DFT results

With r²SCAN + transition-state theory, we obtain for an O vacancy in amorphous In-Ga-Zn oxide (In:Ga:Zn = 2:1:2) (161-atom sample no. 4) (remark: a learned potential made the glass; not checked against measurements; corrected for the glass's own relaxation) a common logarithm of the defect's diffusion coefficient in cm² s⁻¹, charge state +2, 100 °C of -20.3, a common logarithm of the defect's diffusion coefficient in cm² s⁻¹, charge state +2, 200 °C of -16.3, a common logarithm of the defect's diffusion coefficient in cm² s⁻¹, charge state +2, 300 °C of -13.7 and a common logarithm of the defect's diffusion coefficient in cm² s⁻¹, charge state +2, 400 °C of -11.9.
With harmonic transition-state theory on rev-vdW-DF2, we obtain for the dissociation of Al(N(CH₃)₂)2(Me-amd)* into Al(N(CH₃)₂)2* and Me-amd* on Al/Sc-terminated Al₃Sc(111) (Me-amd: N,N'-dimethylacetamidinate) (remark: this method missed its lab check on barriers) a log10 of the rate constant of the forward reaction in s⁻¹ at 200 °C of 8.9, a log10 of the rate constant of the forward reaction in s⁻¹ at 300 °C of 9.5, a log10 of the rate constant of the forward reaction in s⁻¹ at 400 °C of 9.9, a log10 of the site-normalized backward rate constant in s⁻¹ at unit coverages, 300 °C of 6.1 and a log10 of the reactive sticking coefficient at 300 °C of 0.0.
With rev-vdW-DF2, we obtain for the reaction Co(iPr-dad)2(g) + Si2H6(g) → CoSi2(s) + 8/3 CH3CCH(g) + 2 CH3CN(g) + C2H4(g) + 2 HCN(g) + 23/3 H2(g) (iPr-dad: 1,4-diisopropyl-1,4-diazabutadiene) (remark: this method missed its lab check, putting depositions too far uphill) a ZPE-uncorrected reaction energy (electronic energies only) of 10.55 eV, a reaction free energy at 200 °C with each gas at 1 bar of -0.52 eV, a reaction free energy at 300 °C with each gas at 1 bar of -2.45 eV and a reaction free energy at 400 °C with each gas at 1 bar of -4.40 eV.
Calculations on the reaction O-W(NtBu)2(NMe2)* + H2O → O-W(NtBu)2(OH)* + HNMe2 (co-reactant's ligand exchange; following O-H* + W(NtBu)2(NMe2)2 → O-W(NtBu)2(NMe2)* + HNMe2; the grafted W is bonded to one O and one OH of the surface) on non-crystalline InGaZnO₄ with 6.9 surface OH per nm² (1.16 nm² slab cell) with r²SCAN+rVV10 (remark: one patch of a glass that a learned potential made) yield a Bader charge of reacting W (TS) of 2.73 e, a Bader charge of reacting N (TS) of -1.22 e, a Bader charge of reacting O (TS) of -1.20 e and a Bader charge of reacting H (TS) of 0.58 e.
With CCSD(T)//ωB97X-D3(BJ), we obtain for dissociative electron ionisation of an isolated H₂SO₄ molecule into HOSO₃⁺, atomic hydrogen and 2 outgoing electrons (parent molecule: sulfuric acid) (remark: not checked against measurements) a thermodynamic threshold energy at 0 K of 16.42 eV.
With LC-ωPBE-D3(BJ)/SMD//B3LYP-D4, we obtain for the aqueous oxidation of the Ge-Ge bond of Ge(GeH3)F2-GeH3 (a cluster model of germanium) by H2O2 (3 further explicit waters, etchant at 1 mol/L, multistep oxidation) (remark: this method missed its lab check; ωB97M-V's barriers for Ge and SiGe are far above those from measured etch rates) a maximum Gibbs energy rise from the reactants or any minimum to a later transition state at 25 °C of 140.5 kJ/mol and a log10 of the Eyring rate constant per bond (s⁻¹) at 25 °C and 1 M etchant of -11.8.
Calculations on CH₃C(CH)OH(ads) → CH₂C(CH)OH(ads) + H(ads) on the Ru(10-15) surface with RPBE//rev-vdW-DF2 (remark: not checked against measurements) yield an energy of reaction with all species adsorbed separately of 0.09 eV.
Calculations on one Mg atom on a perfect InSe monolayer without a substrate with r²SCAN+rVV10 (remark: not checked against measurements; may not be converged; a trap on the path costs more to leave) yield an out-of-plane migration barrier through the layer from the landing site of 0.90 eV.